## HfMoSi (Pnma), (001) surface
DFT (r2SCAN) results
surface energy: 2.59 J/m²

## tetragonal KInSe<sub>2</sub> (#140), (110) facet
DFT (r2SCAN) results
remark: may be polar
surface energy: 0.88 J/m²